We ran PBEsol on CoNiVSi3 (I212121) and found that its bulk modulus K is 191 GPa. We ran PBEsol on TiMo₅AlAg intermetallic (Pmm2) and found that its bulk modulus K is 218 GPa. We ran PBEsol on Zn₃SeTe₂ (Pmm2) and found that its bulk modulus K is 54 GPa. When MnFe₃ intermetallic (Pm3̄m) is calculated with r2SCAN (remark: doubtful), the bulk modulus K is 316 GPa. We ran PBEsol on SrW₂Si₂C (P4/mmm) and found that its bulk modulus K is 166 GPa. We ran PET-OMat-S (machine-learned potential) on Co₄Ti₃Al intermetallic (Im3̄m) and found that its bulk modulus K is 162 GPa. When In₄P₂NSb (P3m1) is calculated with HSE06, the bulk modulus K is 66 GPa. When the lanthanum zinc germanide LaZnGe (P6/mmm) is calculated with PBEsol, the bulk modulus K is 68 GPa. When Hf₃NbCN₃ (I4mm) is calculated with PET-OMat-S (machine-learned potential), the bulk modulus K is 250 GPa. When ordered Ga₀.₂₅Al₀.₇₅P₀.₂₅Sb₀.₇₅ (Pm) is calculated with PBEsol, the bulk modulus K is 59 GPa. We ran MACE-MPA-0 (machine-learned potential) on ordered Mg₀.₆Zn₀.₄S₀.₆Se₀.₄ (Cm) and found that its bulk modulus K is 56 GPa. When ZrRhNiCu intermetallic (Pmmm) is calculated with HSE06, the bulk modulus K is 181 GPa. We ran MACE-MPA-0 (machine-learned potential) on ordered YGa₁.₅Al₁.₅ (Pmmm) and found that its bulk modulus K is 66 GPa. When Li₂BaGeSe₂S₂ (Fmm2) is calculated with PET-OMAD-S (machine-learned potential), the bulk modulus K is 37 GPa. When BaPtZnIn intermetallic (R3m) is calculated with PBEsol, the bulk modulus K is 56 GPa. When TiVMoIr intermetallic (F4̄3m) is calculated with PET-OMat-S (machine-learned potential), the bulk modulus K is 224 GPa.